First-principles data

amorphous InGaZnO4, O atom (bonded to 2 In and 1 Ga at 1.86 to 2.21 Å), defect-free, quenched sample 5
functional: r2SCAN with semicore states
remark: such values missed their lab check; a learned potential made the glass
C_Q(¹⁷O): 4.39 MHz

amorphous indium zinc oxide with an atomic In:Zn ratio of 1:2, O atom (bonded to 1 In and 2 Zn at 1.91 to 2.07 Å), sample 1, generated by quenching, no defect introduced
functional: r2SCAN
remark: such values missed their lab check; a learned potential made the glass
C_Q(¹⁷O): 3.74 MHz
electric field gradient asymmetry parameter: 0.44

amorphous multicomponent oxide with In, Ga and Zn cations in a mole ratio of 2:1:1, O atom (bonded to 3 In; 3.20 Å from the defect) at an O vacancy holding one H (charge +1; as H on metal; the missing O was bonded to 3 In and 1 Zn; nearest metals Zn at 1.9 Å, In at 2.1 Å, In at 2.5 Å, In at 2.6 Å and Zn at 3.5 Å)
functional: LAK on r2SCAN geometries
remark: such values missed their lab check; a learned potential made the glass
C_Q(¹⁷O): 4.83 MHz

amorphous multicomponent oxide with In, Ga and Zn cations in a mole ratio of 1:3:6, O atom (of a hydroxyl; neighbours Zn at 2.00 Å (which has 4 O), Zn at 2.12 Å (5 O), Zn at 2.19 Å (5 O); H at 0.990 Å; 0.99 Å from the defect) at interstitial H (charge +1; as a hydroxyl; nearest metals Zn at 2.4 Å, Zn at 2.5 Å, Zn at 2.6 Å, Zn at 2.8 Å and Zn at 2.9 Å)
functional: HSE06 on r2SCAN geometries
remark: such values missed their lab check; a learned potential made the glass; includes a lasting rearrangement of the glass
C_Q(¹⁷O): -4.48 MHz
electric field gradient asymmetry parameter: 0.04

amorphous In-Ga oxide (In:Ga = 1:1), O atom (bonded to 2 In and 1 Ga at 1.85 to 2.16 Å), defect-free, quenched sample 4
functional: r2SCAN
remark: such values missed their lab check; a learned potential made the glass
C_Q(¹⁷O): 5.12 MHz
electric field gradient asymmetry parameter: 0.57

amorphous indium zinc oxide with an atomic In:Zn ratio of 1:3, O atom (bonded to 1 In and 3 Zn; 3.16 Å from the defect) at an O vacancy holding one H (charge -1; as H on metal; the missing O was bonded to 1 In and 3 Zn; nearest metals Zn at 1.5 Å, Zn at 1.7 Å, Zn at 1.8 Å, Zn at 2.6 Å and Zn at 2.9 Å)
functional: HSE06 on r2SCAN geometries
remark: such values missed their lab check; a learned potential made the glass; metals trap two of the electrons, and in HSE06 such forms are almost never as stable as charge +1
C_Q(¹⁷O): -0.93 MHz

amorphous Ga2O3 (a-Ga2O3), O atom (bonded to 3 Ga; 2.66 Å from the defect) (the higher in coupling of 2 such) at an O vacancy holding one H (charge +1; as H on metal; the missing O was bonded to 3 Ga; nearest metals Ga at 1.7 Å, Ga at 1.9 Å, Ga at 2.5 Å, Ga at 3.1 Å and Ga at 3.5 Å)
functional: LAK on r2SCAN geometries
remark: such values missed their lab check; a learned potential made the glass
C_Q(¹⁷O): 4.30 MHz

amorphous multicomponent oxide with In, Ga and Zn cations in a mole ratio of 10:1:1, O atom (bonded to 4 In; 3.58 Å from the defect) at an O vacancy (charge 0; the missing O was bonded to 4 In; nearest metals In at 1.7 Å, In at 2.3 Å, In at 2.6 Å, In at 2.7 Å and Ga at 3.4 Å)
functional: r2SCAN
remark: such values missed their lab check; a learned potential made the glass; it may ionize in a larger cell
C_Q(¹⁷O): 2.33 MHz
electric field gradient asymmetry parameter: 0.75

amorphous multicomponent oxide with In, Ga and Zn cations in a mole ratio of 3:2:1, O atom (bonded to 2 In and 1 Ga; 3.97 Å from the defect) at interstitial H (charge +1; as a hydroxyl; nearest metals Ga at 2.4 Å, In at 2.6 Å, In at 2.9 Å, In at 2.9 Å and In at 3.1 Å)
functional: LAK on r2SCAN geometries
remark: such values missed their lab check; a learned potential made the glass; includes a lasting rearrangement of the glass
C_Q(¹⁷O): 4.77 MHz

amorphous multicomponent oxide with In, Ga and Zn cations in a mole ratio of 2:2:1, O atom (bonded to 1 In and 2 Ga; 3.40 Å from the defect) at interstitial H (charge -1; as H on metal; nearest metals In at 1.9 Å, In at 2.0 Å, In at 2.8 Å, In at 3.1 Å and In at 3.4 Å)
functional: r2SCAN
remark: such values missed their lab check; a learned potential made the glass; usually not the lowest form at this charge
C_Q(¹⁷O): 4.95 MHz
electric field gradient asymmetry parameter: 0.19

amorphous In-Ga-Zn oxide (In:Ga:Zn = 1:1:2), O atom (neighbours Ga at 1.84 Å (which has 4 O), Zn at 1.94 Å (4 O), Zn at 1.94 Å (4 O); 2.58 Å from the defect) at an O vacancy holding one H (charge -1; as H on metal; the missing O was bonded to 1 In and 2 Zn; nearest metals Zn at 1.9 Å, Zn at 2.3 Å, Zn at 2.9 Å, In at 2.9 Å and Zn at 3.3 Å)
functional: HSE06 on r2SCAN geometries
remark: such values missed their lab check; a learned potential made the glass; it may ionize in a larger cell; metals trap two of the electrons, and in HSE06 such forms are almost never as stable as charge +1; includes a lasting rearrangement of the glass
C_Q(¹⁷O): 4.41 MHz
electric field gradient asymmetry parameter: 0.52

amorphous indium zinc oxide with an atomic In:Zn ratio of 2:1, O atom (bonded to 2 In and 2 Zn at 2.05 to 2.13 Å), sample 1, generated by quenching, no defect introduced
functional: r2SCAN with semicore states
remark: such values missed their lab check; a learned potential made the glass; the sign means little, as η is near 1
C_Q(¹⁷O): 2.71 MHz

amorphous multicomponent oxide with In, Ga and Zn cations in a mole ratio of 1:1:4, O atom (bonded to 1 In, 1 Ga and 1 Zn; 2.83 Å from the defect) at an O vacancy (charge +2; the missing O was bonded to 1 In and 3 Zn; nearest metals Zn at 2.4 Å, Zn at 2.4 Å, Zn at 2.4 Å, In at 2.6 Å and Zn at 3.1 Å)
functional: HSE06 on r2SCAN geometries
remark: such values missed their lab check; a learned potential made the glass; includes a lasting rearrangement of the glass
C_Q(¹⁷O): 4.50 MHz

amorphous indium gallium oxide with an atomic In:Ga ratio of 1:5, O atom (bonded to 3 Ga at 1.82 to 2.08 Å), sample 2, generated by quenching, no defect introduced
functional: HSE06 on r2SCAN geometries
remark: such values missed their lab check; a learned potential made the glass
C_Q(¹⁷O): -4.62 MHz

amorphous multicomponent oxide with In, Ga and Zn cations in a mole ratio of 5:1:6, O atom (bonded to 1 In and 3 Zn; 2.62 Å from the defect) at an O vacancy holding two H (charge 0; as two H on metals; the missing O was bonded to 2 In and 1 Ga; nearest metals Ga at 1.8 Å, In at 2.1 Å, Zn at 3.0 Å, In at 3.2 Å and Zn at 3.4 Å)
functional: HSE06 on r2SCAN geometries
remark: such values missed their lab check; a learned potential made the glass; includes a lasting rearrangement of the glass
C_Q(¹⁷O): -3.37 MHz

amorphous In-Ga-Zn oxide (In:Ga:Zn = 3:1:1), O atom (bonded to 1 In and 2 Ga; 3.14 Å from the defect) at interstitial H (charge -1; as H on metal; nearest metals In at 1.9 Å, In at 1.9 Å, Ga at 2.7 Å, Zn at 3.0 Å and Zn at 3.0 Å)
functional: r2SCAN
remark: such values missed their lab check; a learned potential made the glass; usually not the lowest form at this charge; includes a lasting rearrangement of the glass
C_Q(¹⁷O): 3.69 MHz
electric field gradient asymmetry parameter: 0.74

amorphous multicomponent oxide with In, Ga and Zn cations in a mole ratio of 2:1:3, O atom (bonded to 3 In and 1 Zn; 3.05 Å from the defect) at interstitial H (charge -1; as a hydroxyl; nearest metals Zn at 2.3 Å, Zn at 2.4 Å, Zn at 2.5 Å, In at 2.5 Å and Zn at 2.7 Å)
functional: LAK on r2SCAN geometries
remark: such values missed their lab check; a learned potential made the glass; it may ionize in a larger cell; metals trap two of the electrons, and in HSE06 such forms are almost never as stable as charge +1; includes a lasting rearrangement of the glass
C_Q(¹⁷O): 1.83 MHz

amorphous In2O3 (a-In2O3), O atom (bonded to 3 In; 3.58 Å from the defect) at interstitial H (charge -1; as H on metal; nearest metals In at 1.7 Å, In at 2.0 Å, In at 3.0 Å, In at 3.1 Å and In at 3.1 Å)
functional: r2SCAN
remark: such values missed their lab check; a learned potential made the glass; usually not the lowest form at this charge; includes a lasting rearrangement of the glass
C_Q(¹⁷O): 5.25 MHz
electric field gradient asymmetry parameter: 0.74

amorphous multicomponent oxide with In, Ga and Zn cations in a mole ratio of 5:1:3, O atom (neighbours Zn at 2.00 Å (which has 4 O), In at 2.17 Å (6 O), In at 2.17 Å (5 O), In at 2.20 Å (5 O); 2.75 Å from the defect) at an O vacancy (charge +2; the missing O was bonded to 3 In and 1 Zn; nearest metals In at 2.3 Å, In at 2.3 Å, Zn at 2.6 Å, In at 2.6 Å and In at 3.7 Å)
functional: HSE06 on r2SCAN geometries
remark: such values missed their lab check; a learned potential made the glass
C_Q(¹⁷O): -1.91 MHz
electric field gradient asymmetry parameter: 0.48

amorphous In-Zn oxide (In:Zn = 5:1), O atom (bonded to 3 In at 2.05 to 2.14 Å), defect-free, quenched sample 2
functional: r2SCAN with semicore states
remark: such values missed their lab check; a learned potential made the glass
C_Q(¹⁷O): 5.13 MHz

amorphous indium gallium oxide with an atomic In:Ga ratio of 3:1, O atom (bonded to 3 In; to 4 In without the defect; 1.92 Å from the defect) at interstitial H (charge -1; as a hydroxyl; nearest metals In at 2.6 Å, In at 2.6 Å, In at 2.6 Å, In at 2.8 Å and In at 3.1 Å)
functional: HSE06 on r2SCAN geometries
remark: such values missed their lab check; a learned potential made the glass; it may ionize in a larger cell; metals trap two of the electrons, and in HSE06 such forms are almost never as stable as charge +1; includes a lasting rearrangement of the glass; the sign means little, as η is near 1
C_Q(¹⁷O): -3.47 MHz

amorphous Ga-Zn oxide (Ga:Zn = 5:1), O atom (bonded to 2 Ga and 1 Zn; 3.69 Å from the defect) at an O vacancy holding one H (charge -1; as H on metal; the missing O was bonded to 3 Ga; nearest metals Ga at 1.5 Å, Ga at 1.7 Å, Ga at 1.9 Å, Ga at 3.3 Å and Ga at 3.5 Å)
functional: LAK on r2SCAN geometries
remark: such values missed their lab check; a learned potential made the glass; metals trap two of the electrons, and in HSE06 such forms are almost never as stable as charge +1
C_Q(¹⁷O): 5.60 MHz

amorphous multicomponent oxide with In, Ga and Zn cations in a mole ratio of 3:1:2, O atom (bonded to 1 In, 1 Ga and 1 Zn; 3.61 Å from the defect) at interstitial H (charge -1; as H on metal; nearest metals In at 1.7 Å, In at 3.1 Å, In at 3.3 Å, Ga at 3.6 Å and Zn at 3.7 Å)
functional: LAK on r2SCAN geometries
remark: such values missed their lab check; a learned potential made the glass; usually not the lowest form at this charge
C_Q(¹⁷O): 4.83 MHz

amorphous multicomponent oxide with In, Ga and Zn cations in a mole ratio of 4:2:3, O atom (bonded to 2 In and 2 Zn; to 2 In and 1 Zn without the defect; 3.08 Å from the defect) at interstitial H (charge -1; as H on metal; nearest metals In at 2.0 Å, In at 2.0 Å, In at 2.3 Å, Zn at 3.0 Å and Zn at 3.0 Å)
functional: HSE06 on r2SCAN geometries
remark: such values missed their lab check; a learned potential made the glass; usually not the lowest form at this charge; includes a lasting rearrangement of the glass
C_Q(¹⁷O): 3.15 MHz